DFT results

Crystal & Space group & System & Method & Remark & Highest zone-center phonon frequency [cm⁻¹] \\
\hline
Rh3Sb & Pm-3m & +2.4% (001) biaxial strain, out-of-plane dimension fixed & hybrid DFT (HSE06) & without LO-TO splitting & 223 \\
InGaAl2P2Sb2 & P2 & - & PET-OMat-S (machine-learned potential) & without LO-TO splitting & 366 \\
CeScSi & I4/mmm & - & DFT (PBEsol) & without LO-TO splitting & 272 \\
VSb2 & I4/mcm & -1% biaxial strain in the (110) plane & hybrid DFT (HSE06) & without LO-TO splitting & 277 \\
AlNaSi & P6_3/mmc & - & PET-OMat-S+D3(BJ) (machine-learned potential) & without LO-TO splitting & 468 \\
layered hexagonal MgMoN2 & - & - & r2SCAN+D3(BJ) & without LO-TO splitting & 804 \\
B2 PtAl & Pm-3m & - & PET-OMAD-S (machine-learned potential) & without LO-TO splitting & 226 \\
S2Se4SiSn2 & P3m1 & pressurized to 3 GPa & HSE06+D3 & without LO-TO splitting & 477 \\
TiRhAl2 & I4/mmm & at 4.5 GPa & MACE-MPA-0 (machine-learned potential) & doubtful; without LO-TO splitting & 339 \\
H6LiNa2Rh & P-3m1 & biaxial ε∥ = -0.8%, (0001) plane & DFT (r2SCAN) & without LO-TO splitting & 1922 \\
CdMgSc8Zr2 & I4/mmm & biaxial ε∥ = +0.8%, (110) plane & PET-OMat-S (machine-learned potential) & without LO-TO splitting & 240 \\
GaO4V & I-4 & pressurized to 6 GPa & PET-MAD-S 1.6 (machine-learned potential) & without LO-TO splitting & 908 \\
ZrSHCl & R3m & +1.2% uniaxial strain along [1-100] & PET-OMat-S+D3(BJ) (machine-learned potential) & without LO-TO splitting & 1349 \\
Ag3NaSe4Ti & P-43m & - & PET-OMAD-S (machine-learned potential) & without LO-TO splitting & 303 \\
Ag2CuNbTe4 & P-42m & - & PET-OMAD-S (machine-learned potential) & without LO-TO splitting & 243 \\
AlAs6In5 & R3 & - & DFT (r2SCAN) & without LO-TO splitting & 326 \\